Relaxed structures from a DFT study of one Cl2 molecule in amorphous GeSe2

They can include metastable forms, forms that only their symmetry keeps from distorting, and reference structures, such as a clean host or a free molecule. Many lattices were held, and may come from another functional. Learned potentials proposed many of the starting structures, and made any amorphous part.

A cell of the film with one added Cl2 (2 Cl, 34 Ge and 68 Se atoms), relaxed in r2SCAN+rVV10:
104
Lattice="14.2692 0.4928 0.2556 0.4714 14.204 0.0246 0.2429 0.0458 15.202" pbc="T T T"
Se 12.206 1.98 0.232
Ge 5.144 4.312 0.399
Se 10.669 5.368 0.436
Se 2.967 5.187 0.513
Se 6.795 6.039 0.528
Ge 3.315 9.059 0.712
Se 5.556 10.169 0.701
Se 1.778 11.253 0.851
Se 9.343 11.558 0.922
Ge 3.485 13.15 0.914
Se 1.46 0.727 1.501
Se 12.2 9.241 1.675
Ge 10.57 13.454 1.716
Ge 7.946 2.508 1.92
Se 8.855 7.978 2.205
Se 5.552 2.936 2.387
Ge 10.11 9.966 2.479
Se 0.53 6.463 2.656
Se 8.229 0.357 2.8
Ge 5.005 10.708 2.88
Se 12.576 13.318 3.03
Se 4.356 12.975 3.149
Se 8.81 4.289 3.236
Se 3.317 9.093 3.275
Se 5.286 6.867 3.491
Ge 13.101 8.4 3.702
Ge 7.242 8.217 3.913
Ge 6.525 4.758 3.962
Se 3.108 4.581 4.355
Se 6.814 10.478 4.42
Ge 0.947 5.384 4.745
Se 10.03 10.871 4.664
Ge 12.238 11.662 4.731
Se 14.123 10.248 4.761
Se 11.073 1.432 5.085
Se 11.419 7.458 5.097
Se 0.951 13.681 5.323
Se 13.525 4.304 5.534
Se 8.193 7.206 5.872
Se 6.244 3.522 5.987
Se 4.306 12.014 6.325
Se 10.256 3.164 6.482
Ge 3.937 3.955 6.522
Se 4.559 8.188 6.54
Ge 12.814 6.3 6.646
Se 0.677 6.866 6.579
Ge 13.107 14.55 6.604
Se 2.419 2.168 6.776
Se 12.145 12.401 6.987
Ge 2.114 12.503 7.051
Ge 6.78 8.319 7.4
Se 5.513 0.658 7.51
Se 1.472 10.283 7.597
Ge 3.86 10.111 7.696
Se 7.356 10.591 7.876
Se 9.486 14.056 8.229
Se 3.989 5.361 8.441
Ge 10.309 1.84 8.454
Ge 3.423 1.01 8.57
Se 11.531 6.062 8.62
Se 12.621 1.331 8.717
Ge 12.715 9.965 8.787
Se 0.475 3.818 9.036
Se 2.259 13.598 9.163
Ge 7.086 0.681 9.279
Se 6.989 7.455 9.584
Se 10.425 9.87 9.712
Ge 2.628 4.169 10.009
Ge 6.629 9.792 10.023
Se 4.287 10.319 10.016
Se 7.352 2.909 10.097
Ge 13.258 5.867 10.287
Se 13.385 11.822 10.336
Se 9.687 2.97 10.431
Se 14.096 8.12 10.541
Se 3.692 2.131 10.639
Se 6.389 13.261 10.557
Ge 11.309 11.329 11.277
Se 2.738 5.554 11.921
Se 10.103 13.265 12.011
Se 12.339 4.628 12.072
Cl 4.755 8.234 12.093
Se 7.66 10.189 12.14
Se 8.833 5.691 12.341
Ge 7.85 12.566 12.296
Se 1.634 9.522 12.485
Se 10.089 7.689 12.784
Ge 13.771 9.035 12.78
Se 4.3 11.521 13.032
Se 0.862 13.475 12.999
Se 0.875 2.914 13.448
Se 11.793 10.172 13.38
Se 5.167 2.928 13.746
Ge 2.973 3.951 13.687
Ge 11.845 6.332 13.661
Cl 5.778 7.227 13.684
Ge 2.049 11.531 13.679
Ge 4.729 13.825 13.749
Se 13.911 7.268 14.339
Se 7.153 13.461 14.34
Ge 8.836 4.953 14.58
Ge 0.482 0.913 14.716
Se 8.471 2.607 14.763
Se 11.674 14.335 14.869

A cell of the film with one added Cl2 (2 Cl, 34 Ge and 68 Se atoms), relaxed in r2SCAN+rVV10:
104
Lattice="14.2692 0.4928 0.2556 0.4714 14.204 0.0246 0.2429 0.0458 15.202" pbc="T T T"
Se 12.247 1.959 0.256
Ge 5.159 4.404 0.296
Se 6.685 6.182 0.291
Se 10.621 5.421 0.406
Se 2.978 5.27 0.469
Se 5.526 10.197 0.847
Ge 3.299 9.053 0.881
Se 9.323 11.532 0.931
Se 1.752 11.209 0.967
Ge 3.488 13.1 1.003
Se 1.506 0.744 1.51
Se 12.157 9.219 1.666
Ge 10.57 13.436 1.667
Ge 7.961 2.555 1.8
Se 5.568 2.991 2.279
Se 8.821 7.97 2.266
Ge 10.081 9.952 2.51
Se 0.511 6.416 2.615
Se 8.229 0.401 2.699
Se 12.615 13.184 2.907
Ge 4.987 10.698 3.04
Se 8.801 4.367 3.093
Se 4.332 12.972 3.257
Se 3.28 9.109 3.417
Se 5.311 6.852 3.531
Ge 13.062 8.331 3.666
Ge 6.531 4.75 3.865
Ge 7.249 8.197 4.01
Se 3.114 4.554 4.321
Se 6.814 10.45 4.55
Se 11.159 1.355 4.713
Ge 0.956 5.359 4.709
Se 10.027 10.872 4.688
Ge 12.244 11.625 4.696
Se 14.067 10.144 4.794
Se 11.386 7.327 5.024
Se 1.07 13.671 5.167
Se 13.576 4.253 5.531
Se 6.275 3.524 5.898
Se 8.177 7.186 5.985
Se 10.085 2.98 6.086
Ge 13.174 14.607 6.322
Ge 3.973 3.929 6.48
Se 0.664 6.851 6.534
Se 4.414 12.077 6.494
Ge 12.814 6.249 6.6
Se 4.487 8.208 6.598
Se 2.471 2.143 6.774
Se 12.255 12.479 6.902
Ge 2.153 12.566 7.001
Ge 6.694 8.252 7.48
Se 1.464 10.352 7.528
Se 5.608 0.896 7.671
Ge 3.835 10.142 7.778
Se 7.304 10.512 7.99
Ge 10.275 1.852 8.154
Se 12.64 1.517 8.348
Se 9.575 13.992 8.341
Se 4.097 5.27 8.442
Ge 3.43 1.062 8.637
Se 11.537 6.06 8.588
Ge 12.707 9.992 8.773
Se 0.491 3.89 9.058
Se 2.224 13.655 9.123
Ge 7.184 0.631 9.425
Se 9.354 3.533 9.571
Se 6.861 7.372 9.68
Se 10.412 9.873 9.714
Ge 2.649 4.211 10.028
Ge 6.52 9.709 10.101
Se 4.2 10.249 10.121
Ge 13.243 5.922 10.293
Se 13.351 11.885 10.281
Se 14.098 8.169 10.52
Se 6.363 13.189 10.527
Se 3.51 2.118 10.75
Se 7.812 2.36 10.921
Ge 11.338 11.294 11.284
Cl 13.22 1.807 11.446
Cl 11.432 0.752 11.563
Se 2.798 5.639 11.915
Se 12.253 4.766 12.082
Se 7.552 10.076 12.217
Se 8.821 5.872 12.287
Ge 7.711 12.461 12.333
Se 10.024 13.076 12.256
Se 1.686 9.518 12.478
Se 10.084 7.843 12.834
Ge 13.834 9.024 12.791
Se 0.994 13.402 13.048
Se 4.348 11.352 13.169
Se 11.896 10.226 13.399
Se 0.839 2.95 13.481
Se 5.101 2.927 13.719
Ge 2.939 4.003 13.675
Ge 11.822 6.448 13.678
Ge 2.089 11.447 13.798
Ge 4.68 13.71 13.79
Se 13.93 7.286 14.37
Se 7.117 13.454 14.353
Ge 8.78 5.073 14.516
Se 8.474 2.702 14.644
Ge 0.524 0.896 14.723
Se 11.678 14.359 14.84

A cell of the film with one added Cl2 (2 Cl, 34 Ge and 68 Se atoms), relaxed in r2SCAN+rVV10:
104
Lattice="14.2692 0.4928 0.2556 0.4714 14.204 0.0246 0.2429 0.0458 15.202" pbc="T T T"
Ge 5.171 4.423 0.265
Se 10.663 5.343 0.338
Se 6.722 6.182 0.251
Se 3.005 5.326 0.442
Se 12.301 1.853 0.51
Se 5.485 10.164 0.807
Ge 3.218 9.101 0.854
Se 1.735 11.329 0.933
Se 9.311 11.524 0.996
Ge 3.546 13.138 0.998
Se 1.665 0.855 1.522
Se 12.185 9.266 1.69
Ge 10.611 13.381 1.74
Ge 7.99 2.546 1.814
Se 5.59 2.991 2.249
Se 8.856 7.948 2.271
Se 0.54 6.442 2.593
Ge 10.097 9.937 2.555
Se 8.288 0.415 2.749
Ge 4.976 10.661 3.01
Se 12.633 13.143 3.014
Se 8.822 4.381 3.074
Se 4.376 12.949 3.25
Se 3.241 9.111 3.386
Se 5.34 6.804 3.52
Ge 13.083 8.338 3.67
Ge 6.547 4.715 3.865
Ge 7.268 8.158 4.008
Se 3.129 4.503 4.292
Se 6.807 10.41 4.523
Ge 0.979 5.343 4.667
Se 10.012 10.844 4.743
Se 11.215 1.331 4.766
Ge 12.23 11.596 4.792
Se 14.045 10.11 4.903
Se 11.395 7.291 4.968
Se 1.034 13.637 5.242
Se 13.578 4.251 5.475
Se 6.276 3.446 5.87
Se 8.188 7.16 5.992
Se 10.118 3.02 6.052
Ge 13.165 14.588 6.436
Ge 3.974 3.873 6.46
Se 0.698 6.833 6.49
Se 4.376 12.011 6.481
Ge 12.834 6.252 6.556
Se 4.495 8.161 6.586
Se 2.435 2.118 6.754
Ge 2.134 12.502 7.044
Se 12.207 12.471 6.997
Ge 6.699 8.232 7.479
Se 5.54 0.787 7.616
Se 1.453 10.293 7.592
Ge 3.83 10.08 7.781
Se 7.298 10.497 7.983
Ge 10.198 1.932 8.14
Se 9.536 14.059 8.323
Se 12.582 1.605 8.426
Se 4.166 5.199 8.425
Ge 3.39 1.027 8.617
Se 11.583 6.108 8.556
Ge 12.701 10.048 8.795
Se 0.528 3.935 8.984
Se 2.2 13.619 9.147
Ge 7.108 0.636 9.388
Se 9.156 3.645 9.415
Se 6.883 7.356 9.678
Se 10.406 9.886 9.729
Ge 2.668 4.192 10
Ge 6.532 9.695 10.104
Se 4.204 10.193 10.117
Ge 13.324 5.999 10.228
Se 13.323 11.932 10.343
Se 14.145 8.246 10.508
Se 6.366 13.191 10.576
Se 3.487 2.086 10.732
Se 7.562 2.52 10.743
Cl 11.757 1.495 11.252
Ge 11.286 11.335 11.303
Se 2.796 5.633 11.88
Se 12.361 4.778 11.97
Se 10.011 13.176 12.121
Se 8.871 5.811 12.238
Se 7.536 10.066 12.231
Ge 7.778 12.453 12.354
Se 1.649 9.588 12.499
Cl 10.516 2.232 12.722
Se 10.106 7.797 12.799
Ge 13.806 9.067 12.789
Se 1.003 13.566 13.045
Se 4.315 11.415 13.135
Se 11.84 10.216 13.404
Se 0.785 3.005 13.552
Ge 11.861 6.402 13.617
Se 5.063 2.925 13.714
Ge 2.911 4.029 13.67
Ge 2.059 11.558 13.758
Ge 4.735 13.748 13.798
Se 13.929 7.307 14.349
Se 7.145 13.414 14.385
Ge 8.803 5.054 14.472
Se 8.402 2.684 14.629
Ge 0.569 0.958 14.808
Se 11.794 14.256 14.95

A cell of the film with one added Cl2 (2 Cl, 34 Ge and 68 Se atoms), relaxed in r2SCAN+rVV10:
104
Lattice="14.2692 0.4928 0.2556 0.4714 14.204 0.0246 0.2429 0.0458 15.202" pbc="T T T"
Ge 5.118 4.376 0.304
Se 6.668 6.146 0.309
Se 2.911 5.184 0.415
Se 10.599 5.341 0.439
Ge 3.387 8.934 0.748
Se 5.603 10.111 0.744
Se 1.827 11.073 0.772
Ge 3.587 12.921 0.798
Se 9.351 11.558 0.892
Se 1.522 0.458 1.28
Se 12.203 9.253 1.734
Ge 10.544 13.491 1.67
Ge 7.895 2.532 1.851
Cl 13.621 3.19 2.236
Se 5.511 3.009 2.328
Se 8.873 7.976 2.265
Ge 10.105 9.989 2.479
Se 8.156 0.366 2.7
Se 0.47 6.575 2.819
Ge 5.026 10.652 2.921
Se 12.542 13.464 2.996
Cl 1.095 3.198 3.057
Se 4.371 12.923 3.079
Se 8.792 4.285 3.188
Se 3.303 9.078 3.293
Se 5.348 6.848 3.503
Ge 13.097 8.569 3.825
Ge 6.527 4.743 3.913
Ge 7.286 8.194 3.991
Se 3.058 4.798 4.452
Se 6.817 10.45 4.489
Se 10.026 10.99 4.624
Se 14.184 10.485 4.658
Ge 12.233 11.805 4.7
Ge 0.863 5.546 4.933
Se 11.065 1.549 5.133
Se 11.412 7.775 5.327
Se 0.931 13.772 5.337
Se 13.422 4.5 5.741
Se 6.238 3.515 5.939
Se 8.185 7.174 5.972
Se 4.286 12.024 6.299
Ge 3.954 3.985 6.526
Se 4.505 8.206 6.526
Se 10.267 3.255 6.564
Ge 13.09 14.624 6.635
Se 2.426 2.207 6.72
Ge 12.745 6.494 6.831
Se 0.624 7.04 6.76
Ge 2.104 12.548 7.034
Se 12.116 12.478 6.976
Se 5.512 0.651 7.486
Ge 6.698 8.267 7.451
Se 1.45 10.338 7.582
Ge 3.839 10.137 7.71
Se 7.322 10.529 7.923
Se 9.467 14.099 8.204
Se 3.992 5.403 8.423
Ge 3.42 1.043 8.52
Ge 10.287 1.873 8.498
Se 12.598 1.361 8.77
Se 11.447 6.128 8.77
Ge 12.731 9.95 8.79
Se 0.483 3.817 9.079
Se 2.259 13.648 9.141
Ge 7.062 0.683 9.275
Se 6.856 7.414 9.657
Se 10.45 9.84 9.73
Ge 2.655 4.208 9.996
Se 4.224 10.314 10.046
Se 7.308 2.893 10.148
Ge 6.551 9.768 10.052
Ge 13.237 5.841 10.338
Se 13.427 11.796 10.325
Se 9.644 2.938 10.501
Se 6.402 13.205 10.523
Se 3.749 2.169 10.577
Se 14.125 8.067 10.556
Ge 11.367 11.285 11.288
Se 2.84 5.571 11.92
Se 10.116 13.209 11.95
Se 12.326 4.592 12.118
Se 7.639 10.114 12.14
Se 8.836 5.776 12.297
Ge 7.872 12.501 12.256
Se 1.724 9.341 12.426
Se 10.145 7.721 12.797
Ge 13.827 8.944 12.797
Se 0.909 13.235 12.84
Se 4.417 11.243 13.026
Se 0.921 2.779 13.282
Se 11.903 10.174 13.406
Ge 2.965 3.889 13.63
Ge 2.14 11.344 13.602
Ge 4.792 13.607 13.649
Ge 11.838 6.302 13.7
Se 5.141 2.857 13.75
Se 7.196 13.396 14.298
Se 13.917 7.201 14.385
Ge 0.564 0.725 14.501
Ge 8.754 5.023 14.541
Se 8.425 2.66 14.7
Se 11.62 14.283 14.768
Se 12.517 1.945 15.132

A cell of the film with one added Cl2 (2 Cl, 34 Ge and 68 Se atoms), relaxed in r2SCAN+rVV10:
104
Lattice="14.7423 -0.069 0.022 -0.0664 14.4732 -0.4924 0.0221 -0.4959 14.7514" pbc="T T T"
Se 14.563 9.941 -0.255
Se 4.855 13.495 -0.064
Se 5.594 2.822 0.188
Se 2.656 5.548 0.327
Se 6.343 6.263 0.607
Se 3.675 9.752 0.713
Se 10.67 1.813 0.753
Ge 6.856 12.615 0.808
Se 2.299 1.693 1.095
Se 10.198 5.875 1.195
Ge 1.458 10.343 1.421
Ge 4.587 1.114 1.522
Ge 4.348 6.117 1.891
Ge 10.382 3.715 2.166
Ge 8.03 5.708 2.194
Se 6.317 10.786 2.244
Se 8.293 13.839 2.249
Se 1.935 12.527 2.321
Ge 3.461 8.296 2.576
Se 13.049 11.523 2.714
Se 1.091 8.418 2.789
Se 8.186 3.533 3.109
Se 9.886 10.364 3.262
Se 13.941 0.789 3.387
Ge 14.654 13.087 3.43
Se 12.318 3.79 3.543
Ge 8.034 11.804 3.481
Se 7.887 7.477 3.728
Se 5.183 1.244 3.756
Se 4.715 4.776 3.791
Se 11.828 7.706 4.368
Ge 11.395 11.786 4.365
Ge 2.957 0.53 4.551
Se 4.672 8.856 4.601
Se 10.683 14.052 4.679
Ge 11.897 5.476 5.162
Ge 4.815 6.573 5.365
Ge 14.661 1.204 5.648
Se 1.871 2.554 5.672
Cl 2.143 9.78 5.747
Se 7.41 11.966 5.745
Se 0.162 13.452 5.744
Ge 8.461 6.717 5.89
Se 3.825 13.76 5.962
Cl 0.104 10.231 6.071
Ge 8.85 13.772 6.215
Se 13.961 5.558 6.326
Se 7.6 1.289 6.382
Se 9.948 4.913 6.397
Ge 11.262 8.741 6.454
Se 12.03 11 6.537
Se 2.935 6.03 6.651
Se 8.956 8.8 6.873
Se 6.471 6.034 6.979
Se 12.931 1.874 7.15
Ge 5.532 0.557 7.511
Ge 13.749 3.916 7.992
Se 9.857 13.464 8.368
Se 4.494 2.551 8.486
Se 12.382 8.131 8.466
Ge 3.289 7.346 8.588
Se 5.019 8.998 8.617
Se 1.098 8.175 8.673
Se 6.099 13.492 8.666
Se 1.243 3.767 8.788
Se 2.565 11.929 9.161
Se 8.352 2.456 9.333
Se 8.983 6.205 9.682
Ge 11.354 6.364 9.686
Se 12.201 4.171 9.76
Ge 8.13 0.148 9.877
Ge 3.994 10.387 10.263
Se 3.843 5.926 10.413
Se 8.87 9.947 10.581
Se 0.208 0.004 10.744
Ge 4.393 2.286 10.844
Ge 1.683 5.045 10.789
Ge 0.941 8.561 10.982
Se 14.058 10.236 11.018
Ge 2.159 13.443 10.958
Ge 9.385 7.798 11.42
Se 5.575 11.743 11.406
Ge 7.989 2.61 11.652
Se 11.658 0.974 11.777
Se 5.918 3.758 11.946
Se 11.644 7.282 11.879
Se 4.219 0.235 12.041
Se 0.237 6.495 12.021
Se 2.97 9.168 12.026
Se 2.326 2.97 12.055
Ge 7.22 10.306 12.248
Se 8.029 0.306 12.257
Ge 13.698 0.292 12.776
Se 9.394 4.015 12.918
Se 6.249 8.259 12.908
Ge 14.68 11.305 13.031
Se 1.987 12.555 13.141
Ge 11.117 2.514 13.496
Se 8.362 7.421 13.5
Se 13.017 12.877 13.62
Se 13.092 3.836 13.704
Se 8.433 11.515 13.861
Se 14.35 1.988 14.399
Ge 3.351 2.864 14.489

A cell of the film with one added Cl2 (2 Cl, 34 Ge and 68 Se atoms), relaxed in r2SCAN+rVV10:
104
Lattice="14.7423 -0.069 0.022 -0.0664 14.4732 -0.4924 0.0221 -0.4959 14.7514" pbc="T T T"
Se 14.606 9.941 -0.217
Se 4.935 13.551 -0.111
Se 5.598 2.899 0.17
Se 2.588 5.573 0.377
Se 10.686 1.812 0.744
Se 6.253 6.367 0.699
Cl 14.014 7.016 0.713
Se 3.657 9.67 0.748
Ge 6.906 12.635 0.8
Se 2.319 1.707 1.058
Se 10.118 5.855 1.194
Ge 4.616 1.159 1.483
Ge 1.498 10.399 1.459
Ge 4.242 6.16 1.972
Ge 10.28 3.697 2.132
Cl 13.363 5.473 2.084
Se 1.92 12.663 2.113
Ge 7.956 5.694 2.225
Se 6.34 10.798 2.215
Se 8.355 13.825 2.259
Ge 3.462 8.375 2.74
Se 13.046 11.508 2.656
Se 8.108 3.492 3.096
Se 1.192 8.865 3.256
Se 9.914 10.323 3.257
Ge 14.659 13.084 3.323
Se 13.947 0.804 3.398
Ge 8.069 11.778 3.466
Se 12.19 3.696 3.643
Se 5.208 1.258 3.722
Se 4.715 4.767 3.812
Se 7.967 7.432 3.796
Se 11.834 7.645 4.404
Ge 11.436 11.722 4.377
Ge 2.973 0.554 4.507
Se 4.81 8.854 4.655
Se 10.723 13.992 4.694
Ge 11.852 5.451 5.26
Ge 4.856 6.573 5.372
Se 0.228 13.322 5.643
Ge 14.689 1.116 5.67
Se 1.857 2.519 5.713
Se 7.437 11.924 5.731
Se 3.846 13.756 5.902
Ge 8.441 6.653 5.961
Ge 8.874 13.728 6.214
Se 13.948 5.452 6.345
Se 7.633 1.25 6.353
Se 9.927 4.853 6.494
Ge 11.241 8.703 6.476
Se 12.118 10.911 6.511
Se 2.877 6.156 6.559
Se 8.933 8.754 6.911
Se 6.446 5.946 7.02
Se 12.955 1.749 7.183
Ge 5.547 0.544 7.473
Ge 13.741 3.816 8.017
Se 4.497 2.539 8.442
Se 9.857 13.432 8.379
Ge 3.274 7.43 8.504
Se 12.366 8.061 8.483
Se 1.116 8.354 8.562
Se 5.04 9.043 8.579
Se 6.092 13.477 8.634
Se 1.256 3.733 8.758
Se 2.606 11.963 9.152
Se 8.343 2.433 9.293
Se 12.143 4.08 9.734
Se 8.966 6.164 9.718
Ge 11.338 6.3 9.709
Ge 8.12 0.129 9.855
Se 3.834 5.975 10.302
Ge 4.029 10.413 10.251
Se 8.926 9.907 10.609
Se 0.2 -0.015 10.744
Ge 1.694 5.069 10.715
Ge 4.386 2.314 10.809
Ge 0.94 8.629 10.894
Ge 2.177 13.47 10.947
Se 14.041 10.274 11.06
Se 5.622 11.752 11.396
Ge 9.393 7.749 11.459
Ge 7.964 2.613 11.607
Se 11.597 0.796 11.82
Se 5.913 3.798 11.883
Se 0.217 6.538 11.87
Se 11.647 7.199 11.908
Se 4.231 0.271 12.015
Se 2.337 3.027 12.034
Se 2.971 9.168 11.976
Se 7.994 0.315 12.232
Ge 7.261 10.31 12.251
Ge 13.702 0.258 12.787
Se 9.383 3.978 12.891
Se 6.254 8.279 12.908
Ge 0.011 11.375 13.048
Se 2.063 12.556 13.12
Ge 11.097 2.459 13.436
Se 13.062 3.785 13.477
Se 8.338 7.388 13.527
Se 13.109 12.873 13.709
Se 8.48 11.525 13.853
Se 14.332 2.023 14.33
Ge 3.348 2.923 14.49

A cell of the film with one added Cl2 (2 Cl, 34 Ge and 68 Se atoms), relaxed in r2SCAN+rVV10:
104
Lattice="14.7423 -0.069 0.022 -0.0664 14.4732 -0.4924 0.0221 -0.4959 14.7514" pbc="T T T"
Se 14.586 9.957 -0.278
Se 4.867 13.576 -0.057
Se 5.652 2.885 0.133
Se 2.837 5.706 0.096
Se 6.4 6.342 0.647
Se 3.675 9.776 0.671
Se 10.72 1.748 0.79
Ge 6.863 12.663 0.812
Se 2.343 1.846 1.068
Se 10.252 5.768 1.292
Ge 1.491 10.447 1.373
Ge 4.62 1.217 1.501
Cl 14.252 5.072 1.469
Ge 4.348 6.21 1.855
Se 1.92 12.675 2.139
Ge 10.314 3.597 2.25
Ge 8.042 5.671 2.23
Se 6.326 10.812 2.22
Se 8.331 13.84 2.266
Ge 3.462 8.387 2.596
Se 13.04 11.546 2.634
Se 1.129 8.727 2.976
Se 8.071 3.463 3.073
Cl 0.615 5.137 3.167
Se 9.909 10.321 3.244
Ge 14.657 13.098 3.344
Se 13.984 0.835 3.438
Ge 8.069 11.784 3.464
Se 5.196 1.324 3.744
Se 4.636 4.819 3.732
Se 12.058 3.471 3.84
Se 7.91 7.429 3.766
Se 11.785 7.54 4.398
Ge 11.437 11.711 4.366
Ge 2.977 0.557 4.523
Se 4.688 8.895 4.589
Se 10.734 13.98 4.704
Ge 11.765 5.337 5.271
Ge 4.777 6.619 5.305
Ge 14.699 1.106 5.727
Se 7.441 11.932 5.731
Se 0.226 13.303 5.665
Se 1.875 2.499 5.776
Se 3.882 13.741 5.89
Ge 8.393 6.704 5.955
Ge 8.888 13.724 6.223
Se 7.658 1.256 6.38
Se 13.84 5.413 6.417
Se 9.808 4.879 6.533
Se 2.833 6.144 6.536
Ge 11.245 8.666 6.45
Se 12.16 10.861 6.47
Se 8.94 8.79 6.896
Se 6.362 6.043 6.977
Se 12.993 1.669 7.301
Ge 5.571 0.533 7.473
Ge 13.7 3.781 8.083
Se 4.522 2.535 8.429
Se 9.861 13.417 8.394
Ge 3.252 7.415 8.486
Se 12.333 8.064 8.49
Se 1.083 8.306 8.559
Se 5.002 9.052 8.56
Se 6.101 13.481 8.651
Se 1.243 3.758 8.77
Se 2.576 11.972 9.146
Se 8.392 2.431 9.335
Ge 11.318 6.299 9.718
Se 12.125 4.08 9.818
Se 8.942 6.197 9.759
Ge 8.133 0.125 9.88
Ge 3.997 10.416 10.241
Se 3.833 5.984 10.296
Se 8.914 9.96 10.605
Se 0.172 0.011 10.672
Ge 1.696 5.075 10.725
Ge 4.405 2.3 10.788
Ge 0.919 8.62 10.885
Ge 2.134 13.486 10.928
Se 14.024 10.271 10.988
Se 5.575 11.749 11.415
Ge 9.41 7.809 11.463
Ge 7.977 2.611 11.646
Se 11.574 0.954 11.784
Se 5.917 3.797 11.872
Se 0.218 6.534 11.898
Se 11.663 7.244 11.895
Se 4.203 0.264 12.01
Se 2.348 3.01 12.004
Se 2.936 9.19 11.973
Se 7.969 0.309 12.257
Ge 7.242 10.329 12.252
Ge 13.653 0.267 12.698
Se 6.294 8.28 12.938
Se 9.34 3.981 13.007
Ge 14.674 11.315 13.004
Se 1.954 12.62 13.12
Ge 11.076 2.478 13.537
Se 12.969 12.858 13.544
Se 13.091 3.795 13.603
Se 8.415 7.483 13.56
Se 8.434 11.576 13.852
Se 14.382 1.951 14.272
Ge 3.422 2.962 14.412

A cell of the film with one added Cl2 (2 Cl, 34 Ge and 68 Se atoms), relaxed in r2SCAN+rVV10:
104
Lattice="14.7423 -0.069 0.022 -0.0664 14.4732 -0.4924 0.0221 -0.4959 14.7514" pbc="T T T"
Se 14.597 9.941 -0.244
Se 4.93 13.558 -0.073
Se 2.771 5.662 0.097
Se 5.66 2.905 0.152
Se 10.546 1.769 0.748
Se 6.272 6.418 0.702
Se 3.642 9.74 0.718
Ge 6.918 12.637 0.8
Se 2.373 1.744 1.004
Se 10.116 5.812 1.214
Ge 1.483 10.499 1.403
Ge 4.655 1.191 1.486
Ge 4.221 6.201 1.901
Ge 10.221 3.65 2.185
Ge 7.95 5.719 2.237
Se 6.371 10.787 2.204
Se 1.963 12.721 2.185
Se 8.362 13.824 2.265
Se 13.072 11.566 2.643
Cl 0.703 4.161 2.73
Ge 3.444 8.416 2.686
Cl 0.657 6.251 2.867
Se 8.014 3.516 3.1
Se 1.157 8.958 3.234
Se 9.947 10.32 3.235
Ge 14.676 13.128 3.36
Se 13.997 0.862 3.468
Ge 8.098 11.768 3.46
Se 12.095 3.61 3.624
Se 5.201 1.297 3.74
Se 4.612 4.8 3.751
Se 7.952 7.457 3.801
Se 11.809 7.582 4.382
Ge 11.46 11.714 4.374
Ge 3.003 0.515 4.541
Se 4.773 8.88 4.606
Se 10.749 13.981 4.702
Ge 11.804 5.358 5.193
Ge 4.803 6.595 5.323
Se 7.48 11.896 5.731
Se 0.219 13.295 5.683
Ge 14.718 1.102 5.758
Se 1.931 2.437 5.815
Se 3.918 13.668 5.873
Ge 8.421 6.663 5.96
Ge 8.906 13.709 6.22
Se 13.908 5.353 6.295
Se 7.649 1.221 6.362
Ge 11.254 8.662 6.445
Se 9.88 4.852 6.493
Se 2.831 6.199 6.532
Se 12.156 10.863 6.486
Se 8.953 8.754 6.912
Se 6.391 5.981 6.978
Se 13.005 1.677 7.309
Ge 5.575 0.487 7.476
Ge 13.718 3.805 8.042
Se 4.473 2.463 8.43
Se 12.396 8.004 8.435
Se 9.885 13.42 8.388
Ge 3.267 7.44 8.492
Se 1.104 8.351 8.567
Se 5.02 9.068 8.567
Se 6.12 13.447 8.657
Se 1.252 3.766 8.76
Se 2.582 11.98 9.171
Se 8.359 2.417 9.286
Se 8.954 6.165 9.694
Ge 11.328 6.296 9.696
Se 12.17 4.094 9.802
Ge 8.146 0.117 9.865
Se 3.845 5.987 10.286
Ge 4.01 10.422 10.253
Se 8.875 9.918 10.576
Ge 1.707 5.081 10.713
Se 0.202 0.024 10.784
Ge 4.417 2.28 10.797
Ge 0.925 8.627 10.896
Se 14.016 10.268 11.035
Ge 2.166 13.476 10.977
Ge 9.365 7.765 11.425
Se 5.587 11.755 11.425
Ge 8 2.613 11.604
Se 11.648 0.943 11.823
Se 5.932 3.787 11.86
Se 0.21 6.532 11.875
Se 11.621 7.24 11.88
Se 4.233 0.262 12.045
Se 2.356 3.013 12
Se 2.954 9.171 11.974
Se 8.018 0.317 12.239
Ge 7.24 10.313 12.248
Ge 13.697 0.301 12.825
Se 9.396 4.01 12.887
Se 6.24 8.283 12.91
Ge 14.699 11.312 13.043
Se 2.02 12.546 13.145
Ge 11.085 2.494 13.527
Se 8.334 7.398 13.502
Se 13.054 12.878 13.682
Se 13.05 3.822 13.782
Se 8.476 11.534 13.835
Ge 3.421 2.935 14.41
Se 14.326 1.981 14.461
